Ga-substituted 3C-SiC (F-43m) at a doping level of 3.0×10²¹ atoms/cm³ (6.25% of C lattice positions), periodic dopants in charge state q = 0, undoped lattice parameters from r2SCAN, w/o SOC
functional: TASK on r2SCAN geometries
remark: not checked against measurements; its carriers are neither clearly free nor bound; the valence band edge is ill-defined
computed mean energy of the second-lowest majority-spin impurity band in the gap (above the valence band edge): 1.07 eV
computed bottom of the second-lowest majority-spin impurity band in the gap (above the valence band edge): 0.66 eV
computed top of the second-lowest majority-spin impurity band in the gap (above the valence band edge): 1.46 eV
filling of the second-lowest majority-spin impurity band in the gap: 79 %
share on Ga of the second-lowest majority-spin impurity band in the gap: 31 %
proportion of the second-lowest in-gap impurity band localised on the neighbours of Ga (majority spin): 24 %

4H-SiC (space group P6₃mc) in which Bi replaces 6.25% of the C atoms (3.0×10²¹ cm⁻³), periodically repeated neutral dopants, h site coordinated by 4 Si, r2SCAN lattice constants of the pristine host, site symmetry 3m, no SOC
functional: HSE06 on r2SCAN geometries
remark: not checked against measurements; another form is close in energy, and other methods may prefer it; the valence band edge is ill-defined
computed mean energy of the second-lowest majority-spin impurity band in the gap (above the valence band edge): 1.25 eV
computed bottom of the second-lowest majority-spin impurity band in the gap (above the valence band edge): 0.29 eV
computed top of the second-lowest majority-spin impurity band in the gap (above the valence band edge): 2.37 eV
filling of the second-lowest majority-spin impurity band in the gap: 89 %
share on Bi of the second-lowest majority-spin impurity band in the gap: 28 %
proportion of the second-lowest in-gap impurity band localised on the neighbours of Bi (majority spin): 26 %